Calculated properties

Compound  Symmetry  Theory  Result  observed
Y2Pt3ZnAl4  P-4m2, #115  r2SCAN  Drude plasma frequency 4.86 eV; RMS Fermi velocity 5.32 ×10⁵ m/s; interconnect figure of merit ρλ 12.0 ×10⁻¹⁶ Ω m²; min. plasma freq. 2.99 eV; highest plasma frequency ω_p in any direction 5.57 eV; ρλ product along the best axis 9.20 ×10⁻¹⁶ Ω m²  -
BaGa2SiO6  C2/c, #15  r2SCAN shifted to the HSE06 gap  energy at which direct absorption first reaches 1 per micrometre 5.06 eV; theoretical E_onset − E_g 0.29 eV; energy at which direct absorption first reaches 10 per micrometre 6.04 eV; direct absorption coefficient at 589 nm 0.00 per μm; photovoltaic efficiency limit of a 0.5 μm film from direct optical transitions 0.0 %  -
lunar caustic  R3c, #161  r2SCAN  energy above the hull (EAH) 0.0 meV/atom; E_coh 3.53 eV atom⁻¹; ρ 4.49 g/cm^3  AgNO3 (Pbca): density = 4.35 g/cm³ (298 K)
RbK2PbF8  P2/m, #10  r2SCAN  largest sphere-integrated spin magnetic moment 0.48 μ_B  -
Ca2Rh4InGa3  P-4m2, #115  r2SCAN  average volume of calcium atoms by Bader partitioning 13.8 Å^3; average volume of rhodium atoms by Bader partitioning 23.2 Å^3; average volume of indium atoms by Bader partitioning 19.7 Å^3; average volume of gallium atoms by Bader partitioning 16.1 Å^3  -
GaTi2V2Se8  Imm2, #44  r2SCAN  average volume of gallium atoms by Bader partitioning 15.0 Å^3; average volume of titanium atoms by Bader partitioning 9.9 Å^3; average volume of vanadium atoms by Bader partitioning 10.8 Å^3; average volume of selenium atoms by Bader partitioning 28.4 Å^3  -
BaCa2F8  C2/m, #12  r2SCAN  mean Bader effective charge Q_B of Ba 1.75 e; mean Bader effective charge Q_B of Ca 1.67 e; mean Bader effective charge Q_B of F -0.64 e  -
ScHfFeRu  F-43m, #216  r2SCAN  N(E_F) with SOC 0.67 per eV per atom; E_coh with spin-orbit coupling 5.54 eV atom⁻¹  -
Ca4ZrN4  P-1, #2  r2SCAN  VB1–VB2 splitting 0.04 eV  -
C30H22N6  P-1, #2  r2SCAN+rVV10  valence-band hole effective mass at an angle of 3° to c 11 m0; hole eff. mass (14° from [1−10]) 32 m0  -
SnSbTe4  C2/m, #12  r2SCAN+rVV10  width of the photon-energy range with hyperbolic dispersion 0.75 eV; average interband contribution to Im(ε) in the 800–2500 nm range 40  -
La6SiSb2Se3  C2/m, #12  r2SCAN+rVV10  E_form -1.79 eV atom⁻¹  -
La3Se2S  Immm, #71  r2SCAN+rVV10  Drude plasma frequency 4.95 eV; RMS Fermi velocity 6.55 ×10⁵ m/s; interconnect figure of merit ρλ 14.1 ×10⁻¹⁶ Ω m²; min. plasma freq. 4.36 eV; highest plasma frequency ω_p in any direction 5.52 eV; ρλ product along the best axis 12.1 ×10⁻¹⁶ Ω m²  -
YNi4Ga  Cmmm, #65  r2SCAN  EFG V_zz (Y) 8.05 ×10²¹ V/m²; electric field gradient asymmetry η at the yttrium nucleus 0.37; EFG V_zz (Ga) 7.19 ×10²¹ V/m²; electric field gradient asymmetry η at the gallium nucleus 0.77; Ga quadrupolar coupling constant C_Q (absolute value) 29.7 MHz; highest nuclear quadrupole resonance frequency of gallium 16.3 MHz  -
Rb2ReO4  C2/m, #12  r2SCAN  effective hole mass parallel to b 2.9 m0; m_h* (∥ c) 27 m0  -
NaInF4  P3_1, #144  r2SCAN  conduction-band effective mass parallel to the ab plane 0.53 m0; effective electron mass in the c direction 0.54 m0  -